{"compound": "OH/H-terminated Si(100)-(2×1) (one of each per dimer, all OH on the same side of the dimer row)", "system": "N atom (in C2H6N; bonded to 2 C, and to Si of the surface) of reacted Sn(NMe2)4 (split into C6H19N3Sn (with H from the slab, on Si) and C2H6N (on Si)), areal coverage of 0.85 per square nanometer", "method": "PBEsol ΔSCF on r2SCAN+rVV10 geometries", "remark": "not checked against measurements; other products may be lower", "N 1s core-level shift relative to N bonded to 2 C and Sn in gas-phase Sn(NMe2)4 [eV]": -0.53}
{"compound": "amorphous Mo48Si12C40", "system": "melt-quenched", "method": "PBEsol", "remark": "some light atoms bonded to each other; a learned potential made the glass", "ρ [g/cm³]": 7.66}
{"compound": "the gas-phase dissociative ionization e⁻ + GaCl(OH2) → Ga(OH2) + Cl⁺ + 2 e⁻", "method": "r2SCAN-D4//ωB97X-D3(BJ)", "remark": "not checked against measurements", "thermodynamic energy threshold E_thr at 0 K [eV]": 17.91}
{"compound": "a C dangling bond (backed by three Si) with P in place of the C near the interface of SiO2 on the polar faces of 4H-SiC", "system": "1.0 Å into the 4H-SiC from interface 2, the C face, (000-1), of 4H-SiC against SiO2", "method": "r²SCAN", "remark": "one site in one model; not checked against measurements", "passivation reaction energy (negative if exothermic) exchanging atoms with black P and graphite (Fermi level at mid-gap of 4H-SiC) [eV]": -0.91}
{"compound": "exit-channel complex of the gas-phase WCl₅ + Si₂H₆ → WHCl₄ + SiH₃SiH₂Cl ligand exchange", "system": "spin doublet", "method": "ωB97X-D3(BJ)", "W–Cl separation for the bond that undergoes scission in the reaction [Å]": 2.69, "Mayer bond index of the W-Cl bond that the reaction cleaves": 0.33, "Si–H separation for the bond that undergoes scission in the reaction [Å]": 2.51, "Mayer bond index of the Si-H bond that the reaction cleaves": 0.03, "r_W–H (bond formed during the reaction) [Å]": 1.69, "Mayer bond order (MBO) of the W–H bond created during the reaction": 0.88}
{"compound": "Cl atom elimination from LaCl₃(OH₂) upon gas-phase electron capture to leave the LaCl₂(OH₂)⁻ anion", "method": "PBE0-D3(BJ)//ωB97X-D3(BJ)", "remark": "not checked against measurements", "thermodynamic energy threshold E_thr at 0 K [eV]": 4.54}
{"compound": "Ti(NH)Br₂(ads) → Ti(NH)Br(ads) + Br(ads) on TiN(100) with mixed N/Ti termination", "method": "harmonic transition-state theory on r2SCAN+rVV10//rev-vdW-DF2", "remark": "the same calculation in rev-vdW-DF2 missed its lab check on barriers", "log10 of the forward rate coefficient in s⁻¹ at 200 °C": 2.8, "log10 of the forward rate coefficient in s⁻¹ at 300 °C": 4.6, "log10 of the forward rate coefficient in s⁻¹ at 400 °C": 5.8, "log10 of the reverse rate constant in s⁻¹ at 300 °C, per site at unit coverages": 10.9}
{"compound": "Σ61 (954)[-111] symmetric tilt grain boundary in fcc Cu", "method": "PBEsol", "remark": "not checked against measurements; a lower structure may exist", "interfacial work of separation [J/m²]": 2.92}
{"compound": "cubic diamond (carbon)", "system": "Pd substitutional (Pd_C)", "method": "HSE06", "spectral width of the emission at T = 300 K (e⁻ capture, initial q = +1) [eV]": 0.38}
{"compound": "inward diffusion of O at the Ru(0001) surface", "system": "the most weakly bound atom of an adsorbed layer of 5.2 O atoms/nm² (3 per cell), with the others left on the surface, from its most stable site on the surface to that up to 2.15 Å deep", "method": "BEEF-vdW on rescaled rev-vdW-DF2 geometries", "remark": "not checked against measurements", "overall activation barrier Ea (not ZPE-corrected) [eV]": 3.75}
{"compound": "gas-phase dissociative electron attachment e⁻ + Me-amd → CH3NC(CH3)N⁻ + CH3", "system": "parent molecule: the neutral radical of the N,N'-dimethylacetamidinato ligand", "method": "B2GP-PLYP-D3(BJ)//ωB97X-D3(BJ)", "remark": "not checked against measurements", "thermodynamic energy threshold E_thr at 0 K [eV]": 1.22}
{"compound": "gaseous InMe2(Me-amd)", "system": "name: (N,N'-dimethylacetamidinato)dimethylindium", "method": "binary-encounter-Bethe (BEB) theory on Hartree-Fock orbitals with an ωB97M-V threshold", "remark": "not checked against measurements", "σ_ion (total, electron impact, 8 eV) [Å²]": 0.0962, "σ_ion (total, electron impact, 10 eV) [Å²]": 0.609, "σ_ion (total, electron impact, 12 eV) [Å²]": 1.51, "σ_ion (total, electron impact, 15 eV) [Å²]": 3.48, "σ_ion (total, electron impact, 20 eV) [Å²]": 8.52, "σ_ion (total, electron impact, 30 eV) [Å²]": 16.0}
{"compound": "clean Mo(110)", "system": "H2 adsorbed on a full inhibitor layer of hexafluoroacetylacetone (enol) (bound by Hhfac → C5HO2F6* + ½ H2; 2.6 per nm²), A = 1.54 nm² per cell", "method": "transition-state theory on r2SCAN+rVV10", "remark": "this method missed its lab check on layers' densities and losses", "molecular desorption activation energy from the local Arrhenius slope at 250 °C [eV]": 0.42, "log10(ν_des / s⁻¹) for desorption of the intact molecule at 250 °C": 15.2, "common logarithm of k_des in s⁻¹ for the molecularly adsorbed species leaving intact at 150 °C": 10.2, "common logarithm of k_des in s⁻¹ for the molecularly adsorbed species leaving intact at 250 °C": 11.1, "common logarithm of k_des in s⁻¹ for the molecularly adsorbed species leaving intact at 350 °C": 11.8, "common logarithm of k_des in s⁻¹ for the molecularly adsorbed species leaving intact at 450 °C": 12.2}
{"compound": "amorphous InGaZnO4 of low density (5.24 g/cm³)", "system": "Ga atom (bonded to 4 O; 3.79 Å from the defect) at interstitial H (charge -1; as a hydroxyl; nearest metals Zn at 2.5 Å, In at 2.7 Å, In at 2.7 Å, Zn at 3.1 Å and In at 3.3 Å)", "method": "r²SCAN", "remark": "not checked against measurements; a learned potential made the glass; it may ionize in a larger cell; metals trap two of the electrons, and in HSE06 such forms are almost never as stable as charge +1; includes a lasting rearrangement of the glass; without the cell's charged background, about 0.2 eV higher per unit of positive charge; with the core hole its sign may differ", "Ga 1s BE shift (initial state only) vs. mean Ga BE of the defect-free film [eV]": 0.21, "Ga 1s BE shift (initial state only, same atom, defective minus pristine) [eV]": 0.14}
{"compound": "excess Au atom in non-crystalline W₂N", "system": "relaxation started from the biggest holes in the network, averaged over sites", "method": "r²SCAN", "remark": "a learned potential made the glass", "Au Bader charge at the local minimum [e]": -0.66, "V_Bader(Au) at the energy minimum [Å³]": 20.4, "magnetic moment of Au at its equilibrium site [μ_B]": 0.0, "relaxed NN distance around Au [Å]": 2.56}
{"compound": "gas-phase reaction SiH(CH3)3 → Si(CH3)2 + CH4", "method": "CCSD(T)//PBE0-D3(BJ)", "remark": "the same calculation in ωB97M-V missed its lab check on main-group barriers", "enthalpy barrier at 298 K for one step [kJ mol⁻¹]": 314.8}
{"compound": "NiSi", "space_group": "Pnma", "system": "MnP-type structure, axes b < a < c, in biaxial tension in (001), equal strains in the plane, free along its normal", "method": "r²SCAN", "length of the most stretched Ni–Ni bond at 9% biaxial strain [Å]": 2.868, "length of the most stretched Ni–Ni bond at 10% biaxial strain [Å]": 2.894, "length of the most stretched Ni–Ni bond at 11.2% biaxial strain [Å]": 2.927, "length of the most stretched Ni–Ni bond at 11.7% biaxial strain [Å]": 2.944, "length of the most stretched Ni–Ni bond at 12% biaxial strain [Å]": 2.954, "length of the most stretched Ni–Ni bond at 12.5% biaxial strain [Å]": 2.973}
{"compound": "dissociation of SnClBr₂ into SnClBr and Br in the gas phase", "method": "r2SCAN-D4//ωB97X-D3(BJ)", "remark": "not checked against measurements", "BDE at 0 K [eV]": 1.59}
{"compound": "interstitial Li in a-Si:H with 10 at.% H", "system": "charge state +1, averaged over cells", "method": "DD-PBE0 on r2SCAN geometries", "remark": "not checked against measurements; a learned potential made the glass; a saddle is unconfirmed", "migration energy barrier to a distance of 10 Å, referenced to the lowest site [eV]": 0.73}
{"compound": "amorphous Si3N4 with 4.3 NH2 and 4.3 NH per nm²", "system": "tricarbonyl(trimethylenemethane)ruthenium adsorbed on a full inhibitor layer of pivalic acid (bound by tBuCOOH + NH2* → C5H9O2* + NH3; 3.4 per nm²), less one molecule per cell,, 1.16 nm² cell, gas at 10 Pa", "method": "transition-state theory on optB88-vdW//r2SCAN+rVV10", "remark": "not checked against measurements; one patch of a glass that a learned potential made; the slab has a lower form; with estimated vibrations", "log10(θ) at adsorption-desorption equilibrium for the intact molecule, 250 °C, reactions ignored": -5.1}
{"compound": "gas-phase dissociative ionization e⁻ + ScCp3 → ScCp2 + Cp⁺ + 2 e⁻", "method": "r2SCAN-D4//ωB97X-D3(BJ)", "remark": "not checked against measurements", "thermodynamic energy threshold E_thr at 0 K [eV]": 11.13}
{"compound": "non-crystalline SiO₂ carrying 4.1 Si-CH₃ terminations per nm² of surface", "system": "F atom (in F2N; bonded to N; one of 2 alike) of reacted NF3 (split into CH3F2N (with CH3 from the slab, with no bond to the surface) and F (on Si)), areal coverage of 0.69 per square nanometer", "method": "r2SCAN+rVV10", "remark": "one small patch, and a learned potential made the glass; other products may be lower", "internuclear distance of the fluorine-nitrogen bond [Å]": 1.42, "Δz above the uppermost heavy atom of the adsorbate-free surface [Å]": 2.5}
{"compound": "tetragonal tungsten silicide", "space_group": "I4/mmm, no. 139", "system": "randomly located silicon vacancy defects (V_Si), 5.8 defects per 100 lattice sites, i.e. 9% of the Si sublattice", "method": "r2SCAN on PBEsol geometries", "rough proportion of the projected density of states (PDOS) at the Fermi energy due to tungsten [%]": 91, "rough proportion of the projected density of states (PDOS) at the Fermi energy due to silicon [%]": 9}
{"compound": "amorphous InZnO_x (In/Zn = 1/3)", "system": "O atom (neighbours Zn at 1.98 Å (which has 4 O), Zn at 2.06 Å (5 O), Zn at 2.08 Å (4 O), In at 2.36 Å (4 O); 2.64 Å from the defect) at an O vacancy (charge +1; the missing O was bonded to 1 In and 3 Zn; nearest metals In at 1.9 Å, Zn at 2.0 Å, Zn at 2.1 Å, Zn at 2.3 Å and Zn at 3.4 Å)", "method": "HSE06 on r2SCAN geometries", "remark": "not checked against measurements; a learned potential made the glass; it may ionize in a larger cell; this form is never the stable one in HSE06", "one-third of the trace of the ¹⁷O hyperfine tensor [MHz]": -63.0, "¹⁷O hyperfine tensor eigenvalue closest to zero [MHz]": -49.7, "oxygen-17 principal hyperfine parameter A of intermediate magnitude [MHz]": -49.9, "largest-magnitude principal value of the ¹⁷O hyperfine tensor [MHz]": -89.4}
{"compound": "NiAl (110) surface, bare before adsorption, with 8.7 × 10¹⁴ Cl atoms/cm² adsorbed", "system": "removal of one surface atom as Ni(g), surface area of 0.92 nm² per cell", "method": "rev-vdW-DF2//r2SCAN+rVV10", "remark": "not checked against measurements; an upper bound", "ΔE_rem (minimum over sites found, any ligands supplied by the surface) [eV]": 5.33}
{"compound": "tetragonal barium metatitanate", "space_group": "P4mm, no. 99", "system": "substitutional Cl impurity at the O site (Cl_O), 1b site, CN = 2 (Ti), d_avg = 2.05 Å", "method": "DD-RSH-CAM", "remark": "the perfect host is probably unstable at 0 K; a further charge may be stable; this method missed its lab check", "q_max (stable charge states) [e]": 1, "lowest stable charge state q [e]": 0.00}
{"compound": "orthorhombic Ga₂Ir", "space_group": "Cmcm, no. 63", "system": "r2SCAN-optimized geometry with lattice parameters a < c < b", "method": "r2SCAN+SOC", "G/A (ballistic) across (111) [×10¹⁵ S/m²]": 0.534}
{"compound": "clean Co(0001)", "system": "surface Co atom (bonded to 9 Co, and to O of the adsorbate; 0.1 Å above the adsorbate-free surface's top heavy atom; one of 9 alike) beside reacted O3 (split into 3 × O (on Co)), areal coverage of 1.19 per square nanometer", "method": "PBEsol ΔSCF on r2SCAN+rVV10 geometries", "remark": "its calibration, in a metal, may not carry over; other products may be lower; about the mean of a spin-split line", "Co 2p3/2 core-level binding energy relative to EF (calibrated against one experimental peak) [eV]": 778.37}
{"compound": "H-terminated AlN(0001)", "system": "reaction NH2(g) + H* → NH3(g) (abstraction by a radical) at a surface Al atom, 0.75 ML H coverage, 1.00 nm² surface cell", "method": "rev-vdW-DF2//r2SCAN+rVV10", "remark": "r2SCAN+rVV10 missed its lab check on barriers; no saddle was found", "energetic span of the reaction path, desorption included (largest rise from any state to a later one) [eV]": 2.43}
{"compound": "gas-phase reaction WO(OtBu)4 → WO(OH)(OtBu)3 + Me2C=CH2", "method": "r2SCAN-D4//PBE0-D3(BJ)", "remark": "not checked against measurements", "reaction enthalpy at 298 K [kJ mol⁻¹]": 63.0}
{"compound": "zincblende Si₀.₅Ge₀.₅", "space_group": "F4̄3m, no. 216", "system": "Caᵢ migration, an ordered alloy, path: the lowest for long-range travel, charge +2", "method": "r²SCAN", "remark": "not checked against measurements", "diffusion barrier [eV]": 1.55, "migration volume ΔVm = ∂Em/∂P [Å³]": 4.7, "rate of change of the diffusion barrier with equibiaxial tensile strain in the (001) plane [meV/%]": -32, "smallest signed change in migration barrier per unit tensile strain over all orientations, uniaxial stress along [110] [meV/%]": -72, "largest (most positive) strain coefficient of the migration energy among orientations, under uniaxial tension along [110] [meV/%]": 41}
{"compound": "the gas-phase dissociative electron attachment e⁻ + AlMe(Me-amd) → AlMe + Me-amd⁻", "system": "Me-amd: N,N'-dimethylacetamidinato", "method": "CCSD(T)//ωB97X-D3(BJ)", "remark": "not checked against measurements", "thermodynamic energy threshold E_thr at 0 K [eV]": 1.62}